Calculated properties

orthorhombic Cd2HgSTe2 (0 1 0) [Imm2, orthorhombic], 6.7 Å slab | r2SCAN+rVV10 | E_vac − E_VBM 5.41 eV
Sc2TaNbO8 [P2], neutral Cu interstitial, 24-atom cell | DFT (PBE) | net spin magnetic moment per cell 1 μB | max. atomic spin moment m_s 0.176 μB
orthorhombic scandium aluminum nitride Sc2AlN3 (0 1 0) [Immm, orthorhombic], 4.5 Å slab | DFT (PBE) | E_vac − E_VBM 3.71 eV
rhombohedral ordered Cd0.5Zn0.5Se [R3m, rhombohedral], Ga on the Cd site, 1/7 substitution | SevenNet-l3i5 (machine-learned potential) | energy of substitution -0.16 eV
tin bismuth telluride SnBi2Te4, 2D form | WC | CBM depth below vacuum 4.29 eV
orthorhombic Hf2CN [Pmmn, orthorhombic] | DFT (PBEsol) | a 3.222 Å | b lattice parameter 4.541 Å | lattice parameter c 6.447 Å | calculated density 13.49 g/cc | ⟨d_NN⟩ 2.257 Å | smallest interatomic separation 2.243 Å
ordered In0.5Ga0.5Se, Cd on the In site in a sheet, with 25% cadmium | PBE+D3(BJ) (remark: doubtful) | electron work function 5.89 eV
HgCd2S2Se [P3m1] | DFT-LDA | calculated highest occupied to lowest unoccupied eigenvalue gap 0.000 eV
trigonal Ge2SiC [P3m1, trigonal] | PBE+D3(BJ) | N(E) within ~0.4 eV of E_F 0.192 states/eV per atom
tetragonal manganese antimonide Mn2Sb (1 0 0) [P4/nmm, tetragonal], 3.9 Å slab | DFT (r2SCAN) (remark: not the ground state) | net spin moment 2.64 μ_B/atom
hexagonal intermetallic MoRu (11-20) [P-6m2, hexagonal], 4.1 Å slab | DFT (PBEsol) | electron work function 4.17 eV
rhombohedral ordered InGa0.5Al0.5O3 [R3, rhombohedral], neutral Li interstitial defect, relative to the pure elements, supercell of 40 atoms | AM05 (remark: doubtful: it includes the strain energy of another functional's geometry) | formation energy E_f 0.19 eV
SnSe2, sheet | PBE+D3 | CBM depth below vacuum 5.31 eV
CoNiGeSi [Pmn21], neutral Si-on-Ge antisite, 32-atom cell, from the pure elements | DFT (PBE) (remark: doubtful: it includes the strain energy of another functional's geometry) | formation energy E_f -0.69 eV
9R-ZnS (11-20), 5.6 Å slab | DFT (PBE) | CBM depth below vacuum 3.26 eV [expt.: ZnS (cubic, F-43m): electron affinity 3.9 eV (298 K)]
monoclinic ordered Sn0.25Si0.75 (1 0 0) [P2/m, monoclinic], 22.8 Å film with H-terminated surfaces | DFT (r2SCAN) | CBM depth below vacuum 3.94 eV
ZrTiSn2S8 [P2], sheet, 1 layer | MACE-MPA-0+D3(BJ) (machine-learned potential) | cleaving energy 0.46 J m-2
platinum selenide PtSe2, Sb on the Se site in a sheet, with 12.5% antimony | WC | N(E) within ~0.4 eV of E_F 0.392 states/eV per atom
GeO2 [C2/m], V substituting for Ge (5-fold site), 1 in 12 | DFT (PBE) | energy of substitution -2.75 eV
rutile TiO2 [P42/mnm], (101) surface, 10.0 Å film | DFT (PBE) | E_surf 0.90 J m-2 [expt.: TiO2 (rutile, P42/mnm): mean surface energy 2.2 J/m² (surface enthalpy)]
α-MoGe2 | rev-vdW-DF2 | calculated energy gap 0.00 eV [expt.: MoGe2 (phase not stated): band gap 0 eV (metallic, no gap)]
WMoSe2STe, sheet | DFT (PBEsol) | alloy formation energy referenced to the corresponding WMoS3Te and WMoSe3Te sheets 7.275 meV/atom
trigonal ordered In0.5Ga0.5As [P3m1, trigonal], neutral As on the In site, 36-site supercell | DFT (PBEsol) | average outward breathing displacement of the defect's nearest neighbours -0.013 Å | max. displacement of host atoms 0.072 Å
trigonal scandium copper silicide ScCuSi [P31m, trigonal], Hf on the Sc site, 1/9 substitution | r2SCAN+D3(BJ)-ATM | N(E) within ~0.4 eV of E_F 0.216 states/eV per atom